Computed values

SrNi2Zn3 [P6/mmm, #191], substitutional Ag impurity at the Ni site, 1 out of 12 by r2SCAN => length of lattice vector a 5.439 Å, c 3.900 Å, mean distance between the dopant and its 6 nearest neighbours 2.614 Å, change in cell volume per atom 1.741 %
PtPd2Te6 [P-3m1] by optB88-vdW => near-Fermi-level density of states (DOS, window half-width ≈ 0.4 eV) 0.491 states/eV per atom
PdAg4Sn(010) [C2/m, #12], 8.5-Å-thick slab by mBEEF => near-Fermi-level density of states (DOS, window half-width ≈ 0.2 eV) 0.297 states/eV per atom
In6NP3As2 [Pm, #6], substitutional Pb impurity at the In site (site 2 of 6), 1 out of 12 by LDA (remark: doubtful: it includes the strain energy of another functional's geometry) => substitution energy 1.1 eV
Rh3GeBi2 [Cmc21], (100) surface, 17.4 Å film by r2SCAN => work function φ 4.3 eV
Ca2PbBr6(10-11) [P-31m, #162], 9.0-Å-thick slab by HSE12 (remark: doubtful: it includes the strain energy of another functional's geometry) => surface energy σ 0.2 J m-2
Ta5NbMo6 [Immm, #71] by r2SCAN+SOC => near-Fermi-level density of states (DOS, window half-width ≈ 0.4 eV) 0.732 states/eV per atom
IrCo2Ni2Al5 [P4mm, #99] by r2SCAN+rVV10 => near-Fermi-level density of states (DOS, window half-width ≈ 0.2 eV) 0.301 states/eV per atom, near-E_F spin polarization 22.74 %, largest atomic spin magnetic moment 0.830 μB
ordered Zr1.5Ti1.5Au [Pmm2, #25], neutral missing Zr atom (site 2 of 2), cell size N_atoms = 32 by HSE12s => near-Fermi-level density of states (DOS, window half-width ≈ 0.4 eV) 0.725 states/eV per atom
Ga4NP2As [Cm], Te substituting for P (site 2 of 2), 1 in 8 by r2SCAN => length of lattice vector a 12.40 Å, b 3.786 Å, c 6.517 Å, mean distance between the dopant and its 4 nearest neighbours 2.622 Å, change in cell volume per atom 3.068 %
Ti3Sn [Pm-3n, #223], neutral Ti-on-Sn antisite defect, cell size N_atoms = 32 by r2SCAN => average outward breathing displacement of the defect's nearest neighbours -0.096 Å, maximum host-atom displacement 0.109 Å
LaYSc2O6 [Pmn21, #31], neutral missing O atom (site 4 of 4), cell size N_atoms = 40 by HSE06 => calculated largest gap near E_F 3.593 eV, calculated HOMO-LUMO gap 2.156 eV
CaZrO3, thin (010)-oriented layer, approximately 10 Å thick, indexed in the unit cell of the ordered structure by LDA => calculated E_g (direct) 1.951 eV
AgCuAl6 [Fm-3m, #225], neutral Al-on-Cu antisite defect, cell size N_atoms = 32 by WC => near-Fermi-level density of states (DOS, window half-width ≈ 0.4 eV) 0.401 states/eV per atom
MnTiVSe4 [P1, #1], substitutional Cd impurity at the Ti site, 1 out of 4 by PBEsol => near-Fermi-level density of states (DOS, window half-width ≈ 0.4 eV) 0.546 states/eV per atom, near-E_F spin polarization 0.70 %, net μ_spin per cell 0.175 μB, largest atomic spin magnetic moment 3.794 μB
ZnPVO5 [C2/c], neutral Zn vacancy, 32-atom cell by SCAN+rVV10 (remark: doubtful) => calculated largest gap near E_F 1.124 eV
Mo2Ru3Co3 [P-6m2, #187] by PBEsol => near-Fermi-level density of states (DOS, window half-width ≈ 0.4 eV) 0.945 states/eV per atom
WPt5 [Cmmm, #65] by HSE12s => near-Fermi-level density of states (DOS, window half-width ≈ 0.2 eV) 0.626 states/eV per atom
Zr3O2, thin (10-11)-oriented layer, approximately 12 Å thick, with Sn on the outermost Zr sites by PBEsol => calculated E_g 0.0 eV
Ti3Cu4Si2 [P-62m, #189] by PET-MAD-S 1.6 (machine-learned potential) => G_H 73.93 GPa, polycrystalline Young's modulus (Hill) 189.8 GPa, second-order elastic constant C11 239.2 GPa, second-order elastic constant C12 84.10 GPa, second-order elastic constant C13 115.9 GPa, second-order elastic constant C33 205.8 GPa
Sr2AuAg3Al4 [P-4m2, #115], neutral He in an interstitial position, cell size N_atoms = 30 by r2SCAN => near-Fermi-level density of states (DOS, window half-width ≈ 0.4 eV) 0.428 states/eV per atom
CdS [R3m], (11-20) surface, 10.3 Å film by r2SCAN+D3(BJ) => ionisation energy 6.3 eV; vs experimental value: CdS (phase not stated): ionisation energy 7.26 eV (photothreshold)
SrPtAu11 [P-1], neutral Au vacancy (site 2 of 7), 26-atom cell, from the pure elements by vdW-DF-cx (remark: doubtful: it includes the strain energy of another functional's geometry) => defect formation enthalpy ΔH_f 1.5 eV
Ti4NbAl5 [Cm, #8], substitutional Cd impurity at the Al site (next to 6 Al, 2 Nb and 4 Ti), 1 out of 15 by r2SCAN => length of lattice vector a 17.58 Å, b 2.909 Å, c 6.704 Å, mean distance between the dopant and its 12 nearest neighbours 2.901 Å, change in cell volume per atom 1.071 %